When an O vacancy with one H inside, in amorphous GaZnO (cation ratio Ga:Zn = 1:5) is calculated with HISS (remark: a learned potential made the glass; not checked against measurements), the standard deviation over sites of the lowest single-hop barrier (charge +1, H moves among the metals) is 0.59 eV.
We ran HSE06 on interstitial H in amorphous In-Ge oxide (In:Ge = 5:1) (remark: a learned potential made the glass; not checked against measurements; in r2SCAN it would probably ionise first at some sites) and found that its standard deviation over sites of the lowest single-hop barrier (charge -1, H moves among the metals) is 0.30 eV.
When one F atom replacing one O atom in amorphous In-Ga oxide (In:Ga atomic ratio 2:1) is calculated with HISS (remark: a learned potential made the glass; not checked against measurements; a lower hop is often missed; one hop doesn't show how mobile it is; the sites that gave a value needn't be typical), the standard deviation over sites of the lowest single-hop barrier (charge +1, F moves to another place) is 0.75 eV.
When substitutional F at the O site in a-InGaZnO with In:Ga:Zn = 3:1:2 is calculated with HSE06 (relaxed in HSE06) (remark: a learned potential made the glass; not checked against measurements; a lower hop is often missed; one hop doesn't show how mobile it is; the sites that gave a value needn't be typical), the standard deviation over sites of the lowest single-hop barrier (charge +1, F moves to another place) is 0.53 eV.
When O at an interstitial site in amorphous In-Ga-Zn oxide (In:Ga:Zn = 4:2:3 at. ratio) is calculated with HSE06 (remark: a learned potential made the glass; not checked against measurements; it may sooner change its charge at some sites; a lower hop is often missed; the sites that gave a value needn't be typical), the standard deviation over sites of the lowest single-hop barrier (charge -2, the spare oxide ion moves on) is 0.32 eV.
When V_O defect in amorphous In-Ga-Zn oxide, In/Ga/Zn = 10/1/1 is calculated with r2SCAN (remark: a learned potential made the glass; not checked against measurements), the standard deviation over sites of the lowest single-hop barrier (charge +2, the vacancy moves) is 0.28 eV.
We ran HSE06 (relaxed in HSE06) on H at an interstitial site in amorphous Al-Sn-Zn oxide (Al:Sn:Zn = 1:2:4 at. ratio) (remark: a learned potential made the glass; not checked against measurements; in r2SCAN it would probably ionise first at some sites) and found that its standard deviation over sites of the lowest single-hop barrier (charge -1, H moves among the metals) is 0.42 eV.
We ran HISS on an O vacancy holding one H in amorphous In-Mg oxide (In:Mg = 5:1) (remark: a learned potential made the glass; not checked against measurements; in r2SCAN it would probably ionise first at some sites) and found that its standard deviation over sites of the lowest single-hop barrier (charge +1, H moves among the metals) is 0.54 eV.
When an O vacancy filled by one H in amorphous In-Ga-Zn oxide, In:Ga:Zn atomic ratio 1:1:4 is calculated with DD-PBE0 (remark: a learned potential made the glass; not checked against measurements), the standard deviation over sites of the lowest single-hop barrier (charge +1, from H on metal to a hydroxyl) is 0.24 eV.
We ran r2SCAN on interstitial Cl in amorphous In-Zn oxide (In:Zn = 1:1) (remark: a learned potential made the glass; not checked against measurements; a lower hop is often missed; one hop doesn't show how mobile it is) and found that its standard deviation over sites of the lowest single-hop barrier (charge -1, Cl moves to another place) is 0.65 eV.
We ran DD-PBE0 on Cl on O's site in amorphous In-Ga-Zn oxide (In:Ga:Zn = 5:1:6) (remark: a learned potential made the glass; not checked against measurements; a lower hop is often missed; one hop doesn't show how mobile it is; the sites that gave a value needn't be typical) and found that its standard deviation over sites of the lowest single-hop barrier (charge +1, Cl moves to another place) is 0.80 eV.
We ran r2SCAN on H at an interstitial site in amorphous In-Ga-Mg oxide (In:Ga:Mg = 1:1:1 at. ratio) (remark: a learned potential made the glass; not checked against measurements; in r2SCAN it would probably ionise first at some sites) and found that its standard deviation over sites of the lowest single-hop barrier (charge -1, H moves among the metals) is 0.30 eV.